- BeRbAs (No. 187): DFT (PBEsol) lowest zone-centre optic mode frequency (negative when imaginary) 81.95 cm^-1
- Ta4Ge3Sn (No. 160): DFT (PBEsol) near-Fermi-level density of states (DOS, window half-width ≈ 0.2 eV) 0.690 states/eV per atom
- Bi2Ca4SrO2 (No. 25): DFT (r2SCAN) hole conductivity effective mass (directional harmonic mean) 0.218 m0, ω_max(Γ) of the simulation cell 431.4 cm^-1, energy relative to the composition-weighted average of Sr5Bi2O2 and Ca5Bi2O2 in their P4/mmm forms 10.89 meV/atom
- PdLaGe (No. 194): DFT (PBEsol) (remark: doubtful) phonon-induced electrical resistivity parallel to the basal plane at 300 K 87.55 μΩ cm, ρph(300 K) along c 250.2 μΩ cm, electron-phonon coupling parameter 2.193, electron mean free path at 300 K 1.365 nm
- β-Cu3Ti, -1.5% strain along the [100] axis, no transverse cell relaxation: SG4 near-Fermi-level density of states (DOS, window half-width ≈ 0.2 eV) 0.648 states/eV per atom, E(ε) − E(0) 2.883 meV/atom, longitudinal stress in uniaxial tension (+) or compression (−) -4.620 GPa
- Li2MgZnSb2 (P-4m2): DFT (LDA) mean atomic volume 21.5 Å³ per atom
- AuNb6Ta (No. 200): DFT (r2SCAN) (remark: doubtful: the average over energy may be far from the value at the Fermi level itself, and can even change the other way) near-Fermi-level density of states (DOS, window half-width ≈ 0.2 eV) 1.280 states/eV per atom
- Al3NiCu2 (No. 123): DFT (PBEsol) (ρλ)_c 12.14 10⁻¹⁶ Ω m²